Simulation summary

[r2SCAN meta-GGA] Y₄CoNi₃ [#25]: avg. Bader vol. (Y) = 17.2 Å^3, avg. Bader vol. (Co) = 24.1 Å^3, avg. Bader vol. (Ni) = 23.5 Å^3
[r2SCAN meta-GGA] LaNiCuZn [R3m]: imaginary part of the interband dielectric function at 3 eV = 9.7, imaginary part of the interband dielectric function at 5 eV = 4.7
[r2SCAN + spin-orbit coupling] Sc₃BS₆ [#36]: VB spin splitting = 6 meV, conduction-electron spin splitting = 0.00 meV
[r2SCAN+rVV10] PbS [#11]: C11 = 64.8 GPa, C12 = 6.9 GPa, C13 = 5.8 GPa, C22 = 59.1 GPa, C23 = 24.6 GPa, C33 = 44.6 GPa
[r2SCAN meta-GGA] SrY₃Ir [#11]: ρλ product along the least favorable axis = 52.0 ×10⁻¹⁶ Ω m², spin polarization of the current = -15 %
[r2SCAN meta-GGA] LaAg₇Zn₅ [#44]: Re(ε) at 633 nm = -17, ε″(633 nm) = 13
[HSE06 hybrid DFT] Ca₃Mn₂AmO₈ [#99]: calculated band-gap energy = 0.0 eV
[r2SCAN meta-GGA] Hf₂MoPd [#123]: number of 5d electrons per hafnium atom in filled states = 2.9, EF-referenced center of mass of the occupied Hf 5d partial DOS = -2.18 eV, number of 4d electrons per molybdenum atom in filled states = 5.5, EF-referenced center of mass of the occupied Mo 4d partial DOS = -1.65 eV, number of 4d electrons per palladium atom in filled states = 9.2, EF-referenced center of mass of the occupied Pd 4d partial DOS = -3.90 eV
[r2SCAN meta-GGA] MnS₂ [#227]: Re(ε) at 633 nm = 5.2, ε″(633 nm) = 18
[r2SCAN+rVV10] BaGeSe₂ [#26]: average Bader charge of Ba = 1.41 e, average Bader charge of Ge = 0.56 e, average Bader charge of Se = -0.99 e
[HSE06 hybrid DFT] C₇H₄Ag₂O₆S [#2]: calculated band-gap energy = 4.1 eV
[r2SCAN+rVV10] GaHf₂Te₄ [#12]: avg. Bader vol. (Ga) = 23.2 Å^3, avg. Bader vol. (Hf) = 15.2 Å^3, avg. Bader vol. (Te) = 39.6 Å^3